## gas-phase dissociative ionization e⁻ + MgMe → Mg + CH3⁺ + 2 e⁻
r2SCAN-D4//ωB97X-D3(BJ) results
remark: not checked against measurements
thermochemical threshold energy at 0 K: 11.30 eV

## neutral loss of CO on electron ionization of gaseous Mn(CO)₂ (products: Mn(CO)⁺ + CO + 2 e⁻)
ωB97M-V//ωB97X-D3(BJ) results
remark: not checked against measurements
thermochemical threshold energy at 0 K: 7.13 eV